Calculated properties

r2SCAN on HSE06 geometries gives a pair made of zinc replacing gallium and carbon replacing oxygen in monoclinic Ga2O3 (charge 0, spin 1/2, on the Ga site with 4 O at a mean 1.84 Å and the O site with 3 Ga at a mean 1.87 Å, about C1 symmetry, nucleus: Zn with 3 O at 1.88 to 1.95 Å and 1 C at 2.15 Å, part of the defect, 2.15 Å from the atom with the most spin) (remark: the isotropic part lacks core polarization) an a_iso(⁶⁷Zn) of 67.6 MHz and a Zn-67 anisotropic HFCC A_dip (A∥ = A_iso + 2A_dip) of 12.0 MHz.
DD-PBE0 on HSE06 geometries predicts that rhodium replacing zinc in B4 OZn (charge +1, spin 1, about C3v symmetry, nucleus: Zn with 4 O at 1.96 to 1.97 Å, 3.34 Å from the atom with the most spin, mean of 6 alike) (remark: the isotropic part lacks core polarization) has an a_iso(⁶⁷Zn) of 1.05 MHz and a Zn-67 anisotropic HFCC A_dip (A∥ = A_iso + 2A_dip) of -0.41 MHz.
PBEsol on HSE06 geometries gives a pair made of lithium replacing zinc and hafnium replacing indium in GaInO4Zn (P2/m) (Ga and Zn ordered in rows, charge +1, spin 1/2, on the In site with 6 O at a mean 2.19 Å, about C1 symmetry, nucleus: Zn with 4 O at 1.93 to 1.98 Å, 2.52 Å from the atom with the most spin) (remark: the isotropic part lacks core polarization) an a_iso(⁶⁷Zn) of -11.1 MHz and a Zn-67 anisotropic HFCC A_dip (A∥ = A_iso + 2A_dip) of 3.41 MHz.
r2SCAN on HSE06 geometries predicts that a pair made of an arsenic vacancy and zinc replacing gallium in zinc-blende AsGa (charge -1, spin 1/2, about Cs symmetry, nucleus: Zn with 3 As at 2.39 to 2.40 Å, part of the defect, 4.12 Å from the atom with the most spin) (remark: this charge is never the stable one; the isotropic part lacks core polarization) has an a_iso(⁶⁷Zn) of -0.29 MHz and a Zn-67 anisotropic HFCC A_dip (A∥ = A_iso + 2A_dip) of 0.03 MHz.
DD-PBE0 on HSE06 geometries gives zinc replacing aluminum in w-AlN (charge +1, spin 1, about Cs symmetry, nucleus: Zn with 4 N at 1.92 to 2.15 Å, part of the defect, 2.12 Å from the atom with the most spin) (remark: the isotropic part lacks core polarization) an a_iso(⁶⁷Zn) of -68.2 MHz and a Zn-67 anisotropic HFCC A_dip (A∥ = A_iso + 2A_dip) of -2.16 MHz.
DD-PBE0 on HSE06 geometries gives F on O's site next to Zn on Al's site in α-Al2O3 (R-3c) (charge -1, spin 1/2, about C1 symmetry, nucleus: Zn with 3 O at 1.93 to 2.24 Å and 1 F at 2.06 Å, part of the defect and with the most spin) (remark: this charge is never the stable one; the isotropic part lacks core polarization) an a_iso(⁶⁷Zn) of 426 MHz and a Zn-67 anisotropic HFCC A_dip (A∥ = A_iso + 2A_dip) of 7.59 MHz.
PBEsol on HSE06 geometries gives a pair made of zinc replacing tin and gallium replacing tin in rutile O2Sn (P42/mnm) (charge -2, spin 1/2, about Cs symmetry, nucleus: Zn with 6 O at 2.04 to 2.29 Å, part of the defect, 2.29 Å from the atom with the most spin) (remark: the isotropic part lacks core polarization) an a_iso(⁶⁷Zn) of -7.26 MHz and a Zn-67 anisotropic HFCC A_dip (A∥ = A_iso + 2A_dip) of -0.15 MHz.